First-principles data

r2SCAN+rVV10 run on α-cristobalite SiO₂(101) surface with 4.9 single silanol groups per nm², gain peak (mostly the bend of OH bonded to Al and Si) in the infrared difference spectrum (after less before, reacting groups only, field normal to the surface, 20 cm-1 line width) of the step O-SiMe3* + Al2Me6 → O-Al2Me5* + SiMe4 (earlier: SiMe3(NMe2) binds at O-H and loses NMe2 as HNMe2), 1.6 nm² per periodic cell (remark: such values missed their lab check in r2SCAN+rVV10; the product may have lower forms) finished: harmonic wavenumber = 1065 cm-1